Simulation summary

Ga-Zn-O in the amorphous phase (Ga:Zn at. ratio 1:5), Zn atom (bonded to 4 O at 1.94 to 2.08 Å), defect-free, quenched sample 1
functional: LAK on r2SCAN geometries
remark: such values missed their lab check; a learned potential made the glass
C_Q(⁶⁷Zn): 13.0 MHz

gas-phase reaction SnMe3(OMe) → SnMe3 + OMe
functional: ωB97M-V//PBE0-D3(BJ)
remark: not checked against measurements
bond-breaking enthalpy at 298 K: 337.1 kJ/mol
ΔG_r at 298 K and 1 bar: 290 kJ/mol
ΔG_r at 500 K and 1 bar: 256 kJ/mol
ΔG_r at 700 K and 1 bar: 223 kJ/mol